Computed values

According to PET-MAD, on structures that it relaxed and DFT didn't, the (111) surface of intermetallic Cu₇Al (space group Fm3̄m) (remark: on the Cu side of (111), with the saddle 0.32 eV below the gas) has an energy barrier for dissociating gaseous H₂S on the surface from a machine learning force field (MLFF), with structures optimised by the same model of 0.00 eV.